Computed values

When a wurtzite AlN(0001) capacitor with short-circuited Cu(111) electrodes (8 cation planes thick, fcc Cu strained to fit the film, abrupt single-domain model) is calculated with r²SCAN+rVV10 (remark: not checked against measurements), the out-of-plane electric field in the film (negative when opposite to the polarization) is -2.2 MV/cm.
When HfCl4 adsorbed on a full inhibitor layer of bis(dimethylamino)dimethylsilane (bound by SiMe2(NMe2)2 → SiC6H17N2* + ½ H2; 2.0 per nm²), less one molecule per cell, on clean Mo(110) (1.54 nm² cell, gas at 10 Pa) is calculated with transition-state theory on rev-vdW-DF2//r²SCAN+rVV10 (remark: not checked against measurements; with estimated vibrations), the log10 θeq of the intact molecule at 250 °C, neglecting reactions is 0.0.
When a Ga atom (bonded to 4 O at 1.79 to 1.88 Å) in Ga2O3 in the amorphous phase (defect-free, quenched sample 2) is calculated with r2SCAN (remark: such values missed their lab check; a learned potential made the glass), the ⁷¹Ga QCC (C_Q) is 37.2 MHz and the electric-field-gradient (EFG) asymmetry η is 0.42.
When a t-HfO2 (112) slab in vacuum (P42/nmc, 8 cation layers) (indexed on a 3.6 × 3.6 × 5.2 Å cell, with 1 H2O taken up on each face per 36 Å² cell) is calculated with r²SCAN+rVV10 (remark: not checked against measurements; it may have no barrier to the lower form; sensitive to the arrangement of H; only metastable), the ⟨d_bond⟩ in cation layer 1 from the higher-E_vac face is 2.075 Å, the ⟨d_bond⟩ in cation layer 2 from the higher-E_vac face is 2.102 Å, the ⟨d_bond⟩ in cation layer 3 from the higher-E_vac face is 2.166 Å, the ⟨d_bond⟩ in cation layer 4 from the higher-E_vac face is 2.122 Å, the ⟨d_bond⟩ in cation layer 5 from the higher-E_vac face is 2.128 Å and the ⟨d_bond⟩ in cation layer 6 from the higher-E_vac face is 2.158 Å.